BSE on r2SCAN predicts that tetragonal HgBeSe2 (I-42d, No. 122) has a linear dichroism of the Be K edge of 3.66 Mb and a depth of the Be K edge's first peak under the conduction band by the Bethe-Salpeter equation of -2.2 eV.

BSE on r2SCAN gives KBe2(BO3)F2 (R32) a linear dichroism of the Be K edge of 7.21 Mb and a depth of the Be K edge's first peak under the conduction band by the Bethe-Salpeter equation of -0.9 eV.